Computed values

| Formula | Symmetry | System | Theory | Result |
|---|---|---|---|---|
| barium disilicide | P6/mmm | -1% biaxial strain in the (11-20) plane | DFT-HSE06 | density of states within about 0.2 eV of the Fermi level 0.512 states/eV per atom; mean Fermi velocity 6.666 10⁵ m/s; energy relative to the unstrained cell -0.077 meV/atom; mean in-plane stress, positive in tension -0.401 GPa |
| PtCu2Ga | P4/mmm | - | DFT-PBEsol | volume 13.0 Å³/atom |